Ti on 3-plane MgS on Si(110) was studied in our DFT code (r2SCAN), where its electron barrier Φ_e equals 0.920 eV. Within an optimally tuned hybrid (PBE-based), K3RbSe4 (C2, monoclinic) is found to have a tuned short-range Hartree–Fock exchange fraction of 52.4 % and a ⟨r²⟩ − ⟨r⟩² of the Wannier function used for tuning of 4.12 Å². Within PBE, LiPt2 (Fd-3m) is found to have a ρ_calc of 12.83 g/cm3, an energy relative to the most stable decomposition products of 52 meV atom⁻¹, an E_coh per atom of 4.66 eV per atom and a N(E_F) of 0.36 per eV per atom. AlGa2InAs4 (0.5 µm, 1e15 cm⁻³ doping) was studied in VASP (PBE), where its breakdown voltage V_B equals 15.2 V, its log10 of the tunneling current density at breakdown equals 3.67 A/cm², its electron ionization threshold E_th equals 2.43 eV and its electron v_d at breakdown equals 0.505 10⁷ cm/s. Within r2SCAN, Na3Al2P3O12 (C2/c, monoclinic) is found to have a ΔH_f of -2.70 eV per atom. Zr3ScYTe (Cmcm, orthorhombic) was studied in r2SCAN, where its ρ_calc equals 6.05 g/cm3, its energy relative to the most stable decomposition products equals 50 meV atom⁻¹, its E_coh per atom equals 5.06 eV per atom and its N(E_F) equals 0.86 per eV per atom. Within HSE06, ZnRaOS (Cmcm, orthorhombic) is found to have a calculated band gap E_g of 3.30 eV. Within our DFT code (LDA), P in Si(001) in the presence of Sb (Δμ = −0.55 eV) is found to have a surface free energy of 1.03 J m⁻², a potential for clearing of -0.909 eV and a distance to the nearest phase boundary of 0.36 eV. rutile magnesium fluoride (P4_2/mnm, tetragonal) was studied in r2SCAN, where its net magnetization equals 0.00 μ_B/atom. Within r2SCAN, AlZrSi(001) surface (I4_1/amd, tetragonal) is found to have a work function Φ of 3.98 eV. Within r2SCAN+rVV10, orthorhombic barium carbonate (Pnma, orthorhombic) is found to have a net magnetization of 0.00 μ_B/atom. Within r2SCAN, CaGa2O4 (P21/m) is found to have a ΔH_f of -2.44 eV per atom. TaSn2CoS8 (P1, triclinic) was studied in r2SCAN+rVV10, where its net magnetization equals 0.00 μ_B/atom. Within HSE (32% exact exchange), tin in +1%-strained Al30Ga18N48 is found to have a mixing energy with respect to the strain-free binaries of 7 meV per cation. Within PBEsol, the junction between iridium and the (110) face of GaP is found to have a base-10 logarithm of the density of mid-gap states of 14.53 per eV and cm² and an interfacial work of separation of 5.82 J m⁻². NdCsTe4 (P4/nbm, tetragonal) was studied in r2SCAN+rVV10, where its atomic volume equals 38.2 Å³ per atom. Within HSE06, LuSbO4 (I-4m2, tetragonal) is found to have a calculated band gap E_g of 4.02 eV. Within our DFT code (r2SCAN), ZnSe grown in a hydrogen ambient (10^0 bar, 600 °C, anion share 0) with N at a doping level of 10^17.25 cm⁻³ is found to have a log10 of the hole concentration in cm⁻³ of 16.30, a log10 of the solubility limit in cm⁻³ of 19.48 and a supersaturation expressed as a chemical potential difference of -0.394 eV. Co11Tm3B4 (P6/mmm, hexagonal) was studied in r2SCAN, where its ΔH_f equals -0.33 eV per atom. BN: monolayer hexagonal BN with 2 C and 1 Si added, and 1 B and 1 N removed, structure b9b36c was studied in our DFT code (PBEsol), where its total energy change from the initial state equals -0.94 eV. NaCl-type yttrium antimonide was studied in PBE, where its ρ_calc equals 5.86 g/cm3, its E_coh per atom equals 4.62 eV per atom and its N(E_F) equals 0.14 per eV per atom. Experiment gives it a density of 5.97 g/cm³ (298 K) and a cohesive energy of 911 kJ/mol (heats of formation). ZnCu2GeO4(001) surface (P2/c, monoclinic) was studied in HSE06, with the vacuum from r2SCAN+rVV10, where its IP (HSE06) equals 5.65 eV and its HSE06 electron affinity of the most stable surface equals 3.38 eV. Within r2SCAN+rVV10, LiAsO3 (C2/c) is found to have a ρ_calc of 3.81 g/cm3, an energy relative to the most stable decomposition products of 45 meV atom⁻¹ and an E_coh per atom of 4.37 eV per atom. In the lab, it shows a density of 3.66 g/cm³ (single crystal, pycnometry). The (001) surface of CsLuO2 (P21/m) was studied in HSE06, with the vacuum from r2SCAN+rVV10, where its HSE06 ionisation potential (IP) for the lowest-energy facet equals 2.17 eV and its electron affinity (EA) from the HSE06 hybrid functional equals -1.13 eV.